DFT results

A neutral oxygen vacancy defect (VO) in thallium(I) orthoborate in P63/m, #176 (28 atoms per supercell) was studied in HSE, where its calculated maximum gap around the Fermi energy equals 1.021 eV and its calculated gap between the highest occupied and lowest unoccupied levels equals 0.401 eV.
Within HSE, CdZn7S6Se2 in P3m1 is found to have a calculated maximum gap around the Fermi energy of 2.485 eV and a calculated gap between the highest occupied and lowest unoccupied levels of 2.485 eV.
A neutral Ga vacancy (site 5 of 5) in Ga5Al2P5As2 in Cm (28-atom cell) was studied in r²SCAN, where its calculated maximum gap around the Fermi energy equals 1.520 eV and its calculated gap between the highest occupied and lowest unoccupied levels equals 0.000 eV.
Within CAM-B3LYP, a neutral germanium antisite on the zinc site (GeZn) (4-fold site) in ordered ZnGe0.5Si0.5N2 in Pm, #6 (32 atoms per supercell) (remark: doubtful) is found to have a calculated maximum gap around the Fermi energy of 3.877 eV.
Within r²SCAN, a neutral F interstitial in KSnFBr2 in P21/m (30-atom cell) is found to have a calculated maximum gap around the Fermi energy of 2.596 eV and a calculated gap between the highest occupied and lowest unoccupied levels of 0.425 eV.
Experimentally, undoped ZnSnP2 (I-42d) has a band gap of 1.66 eV. Molybdenum replacing tin (MoSn) in ordered chalcopyrite zinc tin phosphide (1 of 10 replaced) was studied in r²SCAN+rVV10, where its calculated maximum gap around the Fermi energy equals 0.802 eV and its calculated gap between the highest occupied and lowest unoccupied levels equals 0.802 eV.
When SrSnO3 (Pnma) is measured, the band gap is 4.0 eV (approximate value). orthorhombic strontium stannate in Pnma, #62 was studied in DD-r²SCANH, where its calculated maximum gap around the Fermi energy equals 4.729 eV and its calculated gap between the highest occupied and lowest unoccupied levels equals 4.729 eV.
Within r²SCAN+rVV10, chlorine replacing tellurium (ClTe) in BaLi2SiTe4 in I-42m, #121 (1 of 16 replaced) is found to have a calculated maximum gap around the Fermi energy of 0.725 eV and a calculated gap between the highest occupied and lowest unoccupied levels of 0.000 eV.